Within SevenNet-l3i5 (machine-learned potential), CuNi₂In in No. 119 is found to have a bulk modulus K of 135 GPa.